DFT results

With optB86b-vdW, we obtain for Sn2SeS (space group Cm) a net spin moment of 0.00 Bohr magnetons per atom.

Calculations on a (100) slab of pyrite-type IrO₂ with RPA, on RPBE's structures yield an adsorption energy ΔE_ads of H at the random-phase approximation (RPA) level of -0.87 eV.

With HSE, we obtain for orthorhombic Cs₂Ta(O₂)ClF₄ (space group Cmc2₁) a calculated bandgap of 5.20 eV.

With HSEsol, we obtain for Al2Si34C35O (space group Amm2) a calculated bandgap of 2.04 eV.